[HISS] a Zn vacancy with added 2 H near the interface of amorphous Al2O3 on ZnO(11-20), 2.3 Å into the ZnO from interface 1 (remark: one site in one model; shallow levels aren't counted): charge state with minimum formation energy at the ZnO VBM = 2 e, q (E_F at ZnO CBM) = 0.00 e